Ni(dmap) adsorbed on Ni-terminated δ-Ni2Si(100) (axes b < a < c), dmap: 1-dimethylamino-2-propoxide
functional: rev-vdW-DF2
remark: this method missed its lab check
ΔEf (vs. Ni(s), CH₄(g), H₂O(g), NH₃(g), H₂(g)): 2.76 eV

Al(N(CH3)2)Cl adsorbed on Al-terminated Al3Ta(110)
functional: rev-vdW-DF2
remark: this method missed its lab check
ΔEf (vs. Al(s), CH₄(g), NH₃(g), HCl(g), H₂(g)): -1.14 eV

interstitial H in amorphous Ga-Zn oxide (Ga:Zn = 1:5), mean over 5 sites with 1 Ga + 2 Zn around the hydroxyl's O, Fermi level at the conduction band minimum, against ½H2
functional: HSE06 hybrid DFT
remark: a learned potential made the glass; not checked against measurements
E_form, charge state +1: -0.21 eV

C vacancy near the interface of SiO2 on 4H-SiC(11-20), 0.8 Å into the 4H-SiC from interface 2, at a site bonded to 1 O + 3 Si, Fermi level at the VBM of 4H-SiC, against graphite
functional: HSE06 hybrid DFT
remark: one site in one model; the defect moves or rebonds away from this site; not checked against measurements
E_form(q = +2): -4.36 eV
E_form(q = +1): -1.99 eV

CH3CH2CH2C adsorbed on Al/Rh-terminated RhAl(110)
functional: r2SCAN+rVV10//rev-vdW-DF2
remark: the same calculation in rev-vdW-DF2 missed its lab check
E_f (vs. CH₄(g), H₂(g)): 3.64 eV

O_i in a-InGaZnO₄ (quench rate 270 K/ps), at a site where it rests at charge 0 as a peroxide ion, with O bonded to In at 2.17 Å, In at 2.23 Å, In at 2.24 Å, and O bonded to Ga at 1.90 Å, In at 2.25 Å, Fermi level at the conduction band minimum, against ½O2
functional: DD-PBE0
remark: a learned potential made the glass; not checked against measurements, and a related check on crystals missed; a single hole may be bound too weakly; one site in one model; a lower form of another sort isn't counted
E_form, charge state -1: -0.12 eV

cyclo[C(CH(CH3)2)CH(O)CHC(CH2)CHCH] adsorbed on Ru(0001)
functional: RPBE//rev-vdW-DF2
remark: the same calculation in rev-vdW-DF2 missed its lab check
formation energy relative to CH₄(g), H₂O(g) and H₂(g): 11.04 eV

CF₃C(O)O on Rh(111)
functional: optB88-vdW//rev-vdW-DF2
remark: the same calculation in rev-vdW-DF2 missed its lab check
formation energy referenced to gas-phase H₂O, CH₄, HF and H₂: 3.51 eV